DFT results

| Crystal | Space group | System | Method | Remark | Result |
|---|---|---|---|---|---|
| TiNiGe | #62 | - | r²SCAN | without LO-TO splitting | top zone-centre optical mode 313 cm⁻¹ |
| CaSnTeO6 | #149 | at 300 K | r²SCAN | - | 50% thermal conductivity accumulation frequency 78 cm⁻¹; 90% thermal conductivity accumulation frequency 177 cm⁻¹ |